{"formula": "C10H7Br3N2O", "sg": "P-1", "xc": "r2SCAN+rVV10", "effective mass m_n* for electrons 13° away from [11−1] [m_e]": 2.8, "effective mass m_n* for electrons 21° away from [1−10] [m_e]": 4.8, "effective mass m_n* for electrons 12° away from [011] [m_e]": 12}
{"formula": "KTl2UCl6", "sg": "C2/m", "xc": "r2SCAN+U", "effective mass of electrons at an angle of 3° to the normal of the (100) plane [m_e]": 0.52, "effective electron mass in the b direction [m_e]": 0.64, "conduction-band effective mass at 3° from the c axis [m_e]": 1.1}
{"formula": "C26H29NO6", "sg": "P1", "xc": "r2SCAN+rVV10", "effective mass of electrons at an angle of 9° to the normal of the (100) plane [m_e]": 13, "effective mass of electrons at an angle of 15° to the crystallographic b axis [m_e]": 16, "electron effective mass at 16° from the normal to the ab plane [m_e]": 40}
{"formula": "C12H26Cl2N6O12Pd", "sg": "P-1", "xc": "r2SCAN+rVV10", "effective mass m_n* for electrons 2° away from [01−1] [m_e]": 11}
{"formula": "Fr2Rh3S4", "sg": "Fmmm", "xc": "r2SCAN+rVV10", "electron effective mass along the a axis [m_e]": 2.3, "effective electron mass in the b direction [m_e]": 3.4}
{"formula": "ScCr(BO3)2", "sg": "R-3", "xc": "r2SCAN+U", "effective mass of conduction electrons within the a–b plane [m_e]": 1.5, "electron mass parallel to the c-axis [m_e]": 1.4}
{"formula": "CuPt-ordered InAs0.5P0.5", "xc": "r2SCAN+rVV10", "effective mass of conduction electrons within the a–b plane [m_e]": 0.048, "electron mass parallel to the c-axis [m_e]": 0.052}
{"formula": "CsP2AtO8", "sg": "C2/m", "xc": "DFT-r2SCAN", "effective electron mass in the b direction [m_e]": 0.39, "electron effective mass at 11° from the a axis [m_e]": 20}
{"formula": "Tl2MnBr3Cl", "sg": "Immm", "xc": "r2SCAN+U+rVV10", "electron effective mass along the a axis [m_e]": 0.33, "effective electron mass in the b direction [m_e]": 0.40}
{"formula": "potassium hexafluorophosphate", "sg": "R-3", "xc": "DFT-r2SCAN", "effective mass of conduction electrons within the a–b plane [m_e]": 0.61, "electron mass parallel to the c-axis [m_e]": 0.62}
{"formula": "CsAlF4", "sg": "I4/mcm", "xc": "DFT-r2SCAN", "effective mass of conduction electrons within the a–b plane [m_e]": 0.48, "electron mass parallel to the c-axis [m_e]": 0.51}
{"formula": "Mg3Co3(AsO4)4", "sg": "P21/c", "xc": "r2SCAN+U", "effective electron mass in the b direction [m_e]": 2.0, "effective mass of electrons at an angle of 2° to the normal of the (100) plane [m_e]": 2.2, "conduction-band effective mass at 2° from the c axis [m_e]": 3.1}
{"formula": "C6H18Si2Te", "sg": "C2/c", "xc": "r2SCAN+rVV10", "effective mass of electrons at an angle of 13° to the normal of the (100) plane [m_e]": 1.3, "effective electron mass in the b direction [m_e]": 1.7, "conduction-band effective mass at 13° from the c axis [m_e]": 2.4}
{"formula": "Rb2Tl2SnCl6", "sg": "C2/m", "xc": "r2SCAN+rVV10", "effective electron mass in the b direction [m_e]": 0.48, "electron effective mass at 10° from the normal to the ab plane [m_e]": 0.49, "electron effective mass at 10° from the a axis [m_e]": 2.0}
{"formula": "Na2SrZnAs2", "sg": "Pmc21", "xc": "DFT-r2SCAN", "electron effective mass along the a axis [m_e]": 0.085, "electron mass parallel to the c-axis [m_e]": 0.10, "effective electron mass in the b direction [m_e]": 0.11}
{"formula": "C20H14O10Zn", "sg": "P-1", "xc": "r2SCAN+rVV10", "effective mass m_n* for electrons 17° away from [01−1] [m_e]": 3.0, "effective mass m_n* for electrons 12° away from [1−10] [m_e]": 12, "effective mass m_n* for electrons 17° away from [111] [m_e]": 45}
{"formula": "Na3Li3Mn2(CO3)2(PO4)2", "sg": "P1", "xc": "r2SCAN+U", "effective mass of electrons at an angle of 15° to the normal of the (100) plane [m_e]": 0.57, "conduction-band effective mass at 15° from the c axis [m_e]": 0.63, "effective mass of electrons at an angle of 4° to the crystallographic b axis [m_e]": 0.71}
{"formula": "Rb2La2IrO7", "sg": "R-3c", "xc": "DFT-r2SCAN", "effective mass of conduction electrons within the a–b plane [m_e]": 7.1}
{"formula": "In2SnMoO8", "sg": "Cmmm", "xc": "DFT-r2SCAN", "electron mass parallel to the c-axis [m_e]": 0.41, "electron effective mass along the a axis [m_e]": 0.69, "effective electron mass in the b direction [m_e]": 2.5}
{"formula": "CsRbAg2Br4", "sg": "P4/mmm", "xc": "r2SCAN+rVV10", "effective mass of conduction electrons within the a–b plane [m_e]": 0.26, "electron mass parallel to the c-axis [m_e]": 0.90}
{"formula": "GeTeSe", "sg": "P1", "xc": "r2SCAN+rVV10", "electron effective mass at 2° from the a axis [m_e]": 0.23, "effective mass m_n* for electrons 10° away from [01−1] [m_e]": 0.62, "effective mass m_n* for electrons 14° away from [1−1−1] [m_e]": 1.3}
{"formula": "BaLa3Ni2O8", "sg": "Amm2", "xc": "r2SCAN+U", "effective electron mass in the b direction [m_e]": 0.17, "electron effective mass along the a axis [m_e]": 2.7}
{"formula": "LaMnN2", "sg": "Pmmn", "xc": "DFT-r2SCAN", "electron effective mass along the a axis [m_e]": 0.37, "effective electron mass in the b direction [m_e]": 0.46, "electron mass parallel to the c-axis [m_e]": 2.4}
{"formula": "Tl3NpSb3S8", "sg": "R-3m", "xc": "r2SCAN+rVV10", "effective mass of conduction electrons within the a–b plane [m_e]": 0.21, "electron mass parallel to the c-axis [m_e]": 0.22}
{"formula": "NdSmO2Cl2", "sg": "P4mm", "xc": "DFT-r2SCAN", "effective mass of conduction electrons within the a–b plane [m_e]": 0.46, "electron mass parallel to the c-axis [m_e]": 0.71}
{"formula": "KMg4Bi3", "sg": "P4/mmm", "xc": "r2SCAN+rVV10", "effective mass of conduction electrons within the a–b plane [m_e]": 0.33, "electron mass parallel to the c-axis [m_e]": 0.77}
{"formula": "FrNaCl2", "sg": "P4/nmm", "xc": "r2SCAN+rVV10", "effective mass of conduction electrons within the a–b plane [m_e]": 0.37, "electron mass parallel to the c-axis [m_e]": 0.38}
{"formula": "Nb5O12F", "sg": "Pmma", "xc": "DFT-r2SCAN", "effective electron mass in the b direction [m_e]": 0.29, "electron mass parallel to the c-axis [m_e]": 2.1, "electron effective mass along the a axis [m_e]": 2.8}
{"formula": "Ag2ReBr6", "sg": "R-3", "xc": "r2SCAN+rVV10", "effective mass of conduction electrons within the a–b plane [m_e]": 2.0, "electron mass parallel to the c-axis [m_e]": 6.2}
{"formula": "C13H10Cl2O3", "sg": "P-1", "xc": "r2SCAN+rVV10", "effective mass m_n* for electrons 14° away from [01−1] [m_e]": 3.5, "electron effective mass at 13° from the a axis [m_e]": 9.2, "effective mass m_n* for electrons 11° away from [011] [m_e]": 21}
{"formula": "RbBeAs", "sg": "C2/m", "xc": "r2SCAN+rVV10", "effective electron mass in the b direction [m_e]": 0.46, "effective mass m_n* for electrons 20° away from [101] [m_e]": 0.47, "effective mass m_n* for electrons 21° away from [10−1] [m_e]": 2.2}
{"formula": "AgMgAlCl6", "sg": "P-31c", "xc": "DFT-r2SCAN", "effective mass of conduction electrons within the a–b plane [m_e]": 0.40, "electron mass parallel to the c-axis [m_e]": 0.37}